Calculated properties

compound & space group & case & method & remark & result \\
\hline
baddeleyite (zirconium dioxide) & - & complex of the hydrogen interstitial and a nitrogen substitutional on oxygen (Hᵢ–N(O)) & HSE06 & N_O–H_i(+6) may not be converged & Eb (> 0 is attractive) for Fermi level at the host's own trapped hole's level -0.58 eV \\
low quartz (silica) & - & complex of a zirconium substitutional on silicon and a zirconium substitutional on silicon (Zr(Si)–Zr(Si)) & HSE06 & - & Eb (> 0 is attractive) for Fermi level at the valence band maximum 0.48 eV; Eb (> 0 is attractive) for Fermi level in the middle of the gap -0.24 eV; Eb (> 0 is attractive) for Fermi level at the conduction band minimum 0.02 eV; Eb (> 0 is attractive) for neutral defects -0.24 eV \\
monoclinic hafnia & - & complex of an yttrium substitutional on hafnium and a fluorine substitutional on oxygen (Y(Hf)–F(O)) & HSE06 & - & Eb (> 0 is attractive) for (F(O)–Y(Hf))• formed from F(O)• + Y(Hf)× 0.28 eV; Eb (> 0 is attractive) for (F(O)–Y(Hf))× formed from F(O)• + Y(Hf)′ 0.52 eV; Eb (> 0 is attractive) for (F(O)–Y(Hf))′ formed from F(O)× + Y(Hf)′ 0.40 eV \\
Si (silicon) & - & complex of the nitrogen interstitial and germanium at a substitutional site (Nᵢ–Ge(Si)) & r2SCAN & - & Eb (> 0 is attractive) for (Ge(Si)–Nᵢ)• formed from Ge(Si)× + Nᵢ• 0.10 eV; Eb (> 0 is attractive) for (Ge(Si)–Nᵢ)× formed from Ge(Si)× + Nᵢ× 0.08 eV; Eb (> 0 is attractive) for (Ge(Si)–Nᵢ)′ formed from Ge(Si)× + Nᵢ′ 0.02 eV \\
HfZrO₄ (HZO) & Pc, No. 7 & complex of a silicon substitutional on hafnium and a lanthanum substitutional on zirconium (Si(Hf)–La(Zr)), ordered alloy structure & PBE0 & - & Eb (> 0 is attractive) for (La(Zr)–Si(Hf))× formed from La(Zr)′ + Si(Hf)• 0.74 eV; Eb (> 0 is attractive) for (La(Zr)–Si(Hf))′ formed from La(Zr)′ + Si(Hf)× 0.82 eV \\
CaF₂ (calcium fluoride) & Fm3̄m, No. 225 & complex of the hydrogen interstitial and a lanthanum substitutional on calcium (Hᵢ–La(Ca)) & HSE06 & - & Eb (> 0 is attractive) for neutral defects 3.91 eV \\
alpha-Al2O3 & R-3c & F on O's site next to La on Al's site & PBE0 & the host may rearrange around F_O–La_Al(+3) & Eb (> 0 is attractive) for (F(O)–La(Al))••• formed from F(O)• + La(Al)•• -0.18 eV \\
wurtzite GaN & P63mc & Be on Ga's site next to Li on Ga's site & HSE06 & - & Eb (> 0 is attractive) for (Be(Ga)–Li(Ga))′′ formed from Be(Ga)′ + Li(Ga)′ -0.03 eV; Eb (> 0 is attractive) for (Be(Ga)–Li(Ga))′′′ formed from Be(Ga)′ + Li(Ga)′′ -0.91 eV \\
wurtzite ZnO & P63mc & In on Zn's site next to interstitial H & PBE0 & - & Eb (> 0 is attractive) for (In(Zn)–Hᵢ)•• formed from In(Zn)• + Hᵢ• -0.52 eV \\
rutile SnO2 & P42/mnm & Sb on Sn's site next to a vacancy of Sn & r2SCAN & Sb_Sn–v_Sn can rearrange into a lower defect; v_Sn can rearrange into a lower defect & Eb (> 0 is attractive) for (Sb(Sn)–V(Sn))′′ formed from Sb(Sn)• + V(Sn)′′′ 1.65 eV \\
β-gallium(III) oxide & C2/m, No. 12 & complex of a silicon substitutional on gallium and an indium substitutional on gallium (Si(Ga)–In(Ga)) & r2SCAN & - & Eb (> 0 is attractive) for (In(Ga)–Si(Ga))• formed from In(Ga)× + Si(Ga)• 0.08 eV \\
GaAs (gallium arsenide) & - & complex of a tellurium substitutional on arsenic and a tellurium substitutional on arsenic (Te(As)–Te(As)) & HSE06 & - & Eb (> 0 is attractive) for (Te(As)–Te(As))•• formed from Te(As)• + Te(As)• -0.29 eV \\
zinc-blende SiGe & F-43m & Sb on Si's site next to a vacancy of Ge, an ordered alloy & HSE06 & Sb_Si–v_Ge(0) can rearrange into a lower defect; Sb_Si–v_Ge can rearrange into a lower defect; v_Ge(0) can rearrange into a lower defect & Eb (> 0 is attractive) for Fermi level at the valence band maximum 0.87 eV; Eb (> 0 is attractive) for neutral defects 1.97 eV \\
beta-silicon nitride & P6₃/m, No. 176 & complex of the hydrogen interstitial and a phosphorus substitutional on silicon (Hᵢ–P(Si)) & r2SCAN & some electrons of P_Si–H_i(-4) may be the host's own; P_Si–H_i(-4) may not be converged; some electrons of P_Si(-3) may be the host's own & Eb (> 0 is attractive) for (P(Si)–Hᵢ)′′′′ formed from P(Si)′′′ + Hᵢ′ 0.12 eV \\
bixbyite indium(III) oxide & Ia3̄, No. 206 & complex of an indium-site vacancy and a zinc substitutional on indium (V(In)–Zn(In)) & PBE0 & - & Eb (> 0 is attractive) for (Zn(In)–V(In))′ formed from Zn(In)′ + V(In)× 0.50 eV \\